| Crystal | Symmetry | Case | Method | Remark | Result |
|---|---|---|---|---|---|
| wurtzite AlN | P63mc | Ru on Al's site, charge -2, spin 3/2, about C3v symmetry, nucleus: Ru with 4 N at 2.16 to 2.21 Å, part of the defect and with the most spin | PBEsol on HSE06 geometries | transition-metal guests' couplings missed their lab check; the orbital term is left out, and may be large | ¹⁰¹Ru Fermi-contact hyperfine parameter 25.7 MHz; ¹⁰¹Ru anisotropic hyperfine constant b (A∥ = a + 2b) -2.82 MHz |
| gallium zinc oxide (amorphous, 1 Ga per 1 Zn) | - | Ga atom (neighbours O at 1.83, 1.86, 1.86 and 1.87 Å; nearest metal Ga at 2.91 Å; 2.4 Å from the defect) at interstitial H (charge +1; as a hydroxyl; nearest metals Ga at 2.4 Å, Zn at 2.4 Å, Ga at 2.7 Å, Ga at 2.7 Å and Zn at 2.9 Å) | HSE06 ΔSCF on r2SCAN geometries | not checked against measurements; a learned potential made the glass; includes a lasting rearrangement of the glass; without the cell's charged background, about 0.2 eV higher per unit of positive charge | Ga 2p BE shift vs. mean Ga BE of the defect-free film 0.52 eV |
| the aqueous cleavage of the Al-N bond of AlF2(H2O)-NHAl(OH)2(H2O) (a cluster model of AlN) by OH⁻ | - | 3 further explicit waters, etchant at 1 mol/L, hydrolysis | ωB97M-V/C-PCM//B3LYP-D4 | this method missed its lab check; the metal has fewer neighbors than in many solids, so may react far more easily than its film; the metal may hold too few waters; ωB97M-V's barriers on metals are below measured ones; forms with a further bridge, which can be much lower, were left out | effective activation Gibbs energy at 25 °C (maximum rise above the lowest preceding minimum, reactants included) 26.7 kJ/mol; log10 of the Eyring rate constant per bond (s⁻¹) at 25 °C and 1 M etchant 8.1 |
| SiOCN glass (H atomic fraction 11%, model stoichiometry Si40O40N18C10H14) | - | reaction Si-C + CH3OH → Si-OCH3 + H-C of one molecule with one Si-C bond, at a representative 1.86 Å Si–C bond, attacked Si coordinated by 2 O, 1 N and 1 C, leaving C by 2 H and 2 Si at 109°, 110° and 112° to the bond | PBE0-D3(BJ) on r2SCAN+rVV10 geometries | the glass is a bond-switching model | theoretical E_g (Γ point, unreacted cell without the molecule) 6.46 eV; theoretical Γ-point band gap of the supercell in the pre-reaction complex 6.43 eV; theoretical zone-center band gap of the transition-state supercell 6.25 eV; theoretical Γ–Γ gap of the periodic cell in the product configuration 6.37 eV |
| gallium zinc oxide (amorphous, 5 Ga per 1 Zn) | - | O atom (bonded to 3 Ga; 1.91 Å from the defect) at an O vacancy (charge 0; the missing O was bonded to 3 Ga; nearest metals Ga at 1.2 Å, Ga at 1.7 Å, Ga at 2.6 Å, Ga at 3.1 Å and Ga at 3.1 Å) | r2SCAN | such values missed their lab check; a learned potential made the glass; includes a lasting rearrangement of the glass | NQCC C_Q for ¹⁷O 5.55 MHz; asymmetry parameter of the nuclear quadrupole interaction 0.49 |
| zincite (ZnO) | - | As substitutional on Zn (As_Zn), total magnetic moment 1 μB for q = +2 and 0 μB for q = +1 | HISS | one charge is never the lowest (negative U); this method missed its lab check | transition level ε(+2/+1) measured from the VBM 1.63 eV; transition level ε(+2/+1) measured down from the CBM 1.83 eV |
| the reaction CH3CH2OH* → CH2CH2OH* + H* on Ru(0001) precovered with 1.9 (Cp) per nm² | - | 1.59 nm² cell | harmonic transition-state theory on rev-vdW-DF2 | this method missed its lab check on clean surfaces' barriers | decadic logarithm of the forward rate coefficient in s⁻¹ at 200 °C 5.8; decadic logarithm of the forward rate coefficient in s⁻¹ at 300 °C 6.9; decadic logarithm of the forward rate coefficient in s⁻¹ at 400 °C 7.7; log10 of the site-normalized backward rate constant in s⁻¹ at unit coverages, 300 °C 4.7 |
| monoclinic InGaZnO4 | #10 | W-Mg pair (W_In–Mg_Zn), Ga and Zn ordered in rows, charge +1, spin 1, on the In site with 6 O at a mean 2.19 Å, about C1 symmetry, nucleus: In with 6 O at 2.14 to 2.24 Å, 3.34 Å from the atom with the most spin, mean of 2 alike | PBEsol on HSE06 geometries | sensitive to the k-mesh | indium-115 quadrupole coupling constant eQV_zz/h 149 MHz; spin density integrated over the atom's Voronoi cell 0.027 electrons |
| m-HfO2(-111) bearing 2.3 nm⁻² terminal and 2.3 nm⁻² bridging OH, then with F substituted for OH at 3.1 nm⁻² | - | recoil ejection of HfF from the surface, outward-normal kick to the whole HfF group incl. shared ligands, 6 Hf-O and 1 F-Hf bonds to the surface, Hf 2.66 Å below the highest atom, 1.31 nm² cell, 0 K, one trajectory, 22.49 eV recoil, departing fragment = kicked atoms plus ligands that stayed on them, minus any that broke away | r2SCAN molecular dynamics | may be off, as the trajectory didn't conserve energy well | elevation gain of the departing fragment at 11.8 fs 0.54 angstrom; elevation gain of the departing fragment at 23.8 fs 1.06 angstrom; elevation gain of the departing fragment at 35.8 fs 1.53 angstrom; elevation gain of the departing fragment at 49.3 fs 2.01 angstrom; elevation gain of the departing fragment at 65.8 fs 2.54 angstrom; elevation gain of the departing fragment at 82.3 fs 3.04 angstrom |
| rock-salt Al0.75Sc0.25N co-doped with 4.17 at.% Mg and 4.17 at.% Zr (cation basis) | - | fully relaxed, single Al32Sc12Zr2Mg2N48 SQS | HSE06 on r2SCAN+rVV10 geometries | not checked against measurements | valence band edge relative to the wurtzite VBM, with levels aligned at the anions 0.93 eV; CBM offset from the wurtzite phase with alignment at the anions -0.55 eV |
| a-In–Ga–Zn–O with cation ratio In:Ga:Zn = 10:1:1 | - | Zn atom (bonded to 4 O at 1.90 to 2.03 Å), pristine, quenched model 7 | r2SCAN | such values missed their lab check; a learned potential made the glass | zinc-67 quadrupolar coupling C_Q 13.7 MHz; asymmetry parameter of the nuclear quadrupole interaction 0.52 |
| isolated P adatom on the bare RuAl(110) surface | - | - | transition-state theory on rev-vdW-DF2 | the same calculation in r2SCAN+rVV10 missed its lab check on barriers | jump rate per path along the easiest diffusion direction at 25 °C 1.8e-07 s⁻¹; jump rate per path along the easiest diffusion direction at 100 °C 0.0014 s⁻¹; jump rate per path along the easiest diffusion direction at 250 °C 42 s⁻¹; jump rate per path along the easiest diffusion direction at 400 °C 12000 s⁻¹ |